| Compound | Symmetry | Case | Functional | Remark | Result |
|---|---|---|---|---|---|
| NbZn2Al | P4/mmm | (001) surface | r²SCAN | - | surface energy 2.0 J/m² |
| L12 La₃In | - | - | r²SCAN | - | bulk modulus 36 GPa |
| Sr₈PbCu₇F₃₂ | Immm | - | r2SCAN+U | - | calculated band gap 2.5 eV |
| Sr₂₃Ni₂₄CrO₇₂ | P1 | - | r2SCAN+U | - | density 5.32 g/cm³; energy above competing phases 46 meV/atom |
| Co2Te3O8 | C2/c | (111) surface, on: cation | r²SCAN | - | adsorption energy of NH3 on a metal or metalloid ion -1.13 eV |
| CuPd₅Se₈ | F4̄3m | - | r²SCAN | - | volume 21 Å³ per atom |
| spinel zinc indate | Fd3̄m | - | the Wannier-Mott model (on r2SCAN's masses and permittivity) | by the Wannier-Mott model | calculated binding energy of the exciton that the optical gap counts 0.15 eV |
| In₂BiSe | I4₁/amd | neutral missing In atom (VIn), In-rich | r2SCAN+rVV10 | - | formation energy 0.8 eV |